DFT results

With DFT-PBE, we obtain for AlB₂P₂Sb in P3m1 an electron effective mass m* of 0.35 m_e.
With DFT-PBEsol, we obtain for Sr2ZrSnO6 in P4/m an electron effective mass m* of 0.45 m_e.
Calculations on BeZn₃S₄ in P3m1 with DFT-PBE yield an electron effective mass m* of 0.21 m_e.
Calculations on RbMg₂BO₃F₂ in R32 with mBJ yield an electron effective mass m* of 0.70 m_e.
With rSCAN, we obtain for Al6AsP2Sb3 in Cm (+1.6% uniaxial strain along [001]) an electron effective mass m* of 0.15 m_e.
With DFT-PBE, we obtain for rock-salt NaBr in Fm-3m (at 1.5 GPa) an electron effective mass m* of 0.31 m_e.
Calculations on GaAlP2 in Cm with DFT-PBEsol (remark: doubtful) yield an electron effective mass m* of 0.30 m_e.
With GFN1-xTB (tight binding), we obtain for tungsten(IV) sulfide (WS₂) in P6₃/mmc (remark: doubtful) an electron effective mass m* of 0.87 m_e.
With DFT-PBEsol, we obtain for InAlPAs in Pmm2 (+2% uniaxial strain along [100]) an electron effective mass m* of 0.10 m_e.
Calculations on CaPbTe₂ in P4/mmm (+2.4% biaxial strain in the (001) plane) with TPSS yield an electron effective mass m* of 0.15 m_e.
With LAK, we obtain for In4Ga3P6As in R3m an electron effective mass m* of 0.14 m_e.
With DFT-r2SCAN, we obtain for berlinite aluminium orthophosphate an electron effective mass m* of 0.51 m_e.
With DFT-PBE, we obtain for ordered Hf₀.₂₅Zr₀.₇₅Se₂ in P4̄m2 an electron effective mass m* of 0.52 m_e.
With DFT-PBE, we obtain for SrPbTi₂O₆ in P4/mmm (+1.5% biaxial strain in the (001) plane) an electron effective mass m* of 0.67 m_e.
Calculations on Ba₂BiTaO₆ in Pmm2 with DFT-PBE yield an electron effective mass m* of 1.13 m_e.
Calculations on HgInGaTe₄ in I4̄ (+0.75% biaxial strain in the (001) plane) with DFT (LDA) yield an electron effective mass m* of 0.06 m_e.
With DFT (LDA), we obtain for M'-yttrium orthotantalate (-1% biaxial strain in the (010) plane) (remark: doubtful: the result may have an error that comes from the set-up or the analysis) an electron effective mass m* of 1.73 m_e.
With DFT-r2SCAN, we obtain for BaCaTi₂O₆ in P4/mmm (-1.6% uniaxial strain along [110]) an electron effective mass m* of 0.62 m_e.
Calculations on huebnerite manganese tungsten oxide (+4.5% biaxial strain in the (100) plane) with DFT-PBEsol yield an electron effective mass m* of 1.71 m_e.
Calculations on Sn₂OF₂ in C2/m (+1% biaxial strain in the (001) plane, other dimensions held) with DFT (LDA) yield an electron effective mass m* of 0.61 m_e.
Calculations on magnesium metagermanate (MgGeO₃) in R32 (-0.8% biaxial strain in the (11-20) plane) with mBJ yield an electron effective mass m* of 0.41 m_e.
With DFT (LDA), we obtain for cesium thallium trichloride (CsTlCl₃) in Fm3̄m an electron effective mass m* of 0.29 m_e.
Calculations on CeOS in F4̄3m with DFT-PBE (remark: doubtful) yield an electron effective mass m* of 3.05 m_e.
Calculations on HgZn2SeTe2 in P3m1 with DFT-r2SCAN yield an electron effective mass m* of 0.05 m_e.
Calculations on Mo4SeS7 in Cm (+1.5% biaxial strain in the (001) plane) with PBE+D3(BJ) (remark: doubtful) yield an electron effective mass m* of 0.63 m_e.
With DFT (LDA), we obtain for SnHf₃O₈ in P3m1 (+1.5% biaxial strain in the (0001) plane, other dimensions held) an electron effective mass m* of 1.22 m_e.
Calculations on ZnSnO3 in R3c (-3.6% biaxial strain in the (0001) plane, other dimensions held) with DFT-PBE yield an electron effective mass m* of 0.21 m_e.
Calculations on Al₃PAsSb in P3m1 (at 4 GPa) with DFT-PBE yield an electron effective mass m* of 0.33 m_e.
With rev-vdW-DF2, we obtain for WMoSe₂Te₂ in P6̄m2 (remark: doubtful) an electron effective mass m* of 0.47 m_e.
Calculations on TiO2 in P21/c (on the lattice of ZrO2) with DFT-PBE yield an electron effective mass m* of 1.43 m_e. Measurements on unstrained TiO2 (anatase, I41/amd) find an electron mass of 1 m_e (single crystal).
Calculations on InGaO₃ in Cm with DFT-PBE yield an electron effective mass m* of 0.18 m_e.
Calculations on lead zirconate titanate 50/50 (Pb₂ZrTiO₆) in Pmm2 (-1.2% biaxial strain in the (010) plane) with r²SCAN+rVV10 (remark: doubtful) yield an electron effective mass m* of 1.21 m_e.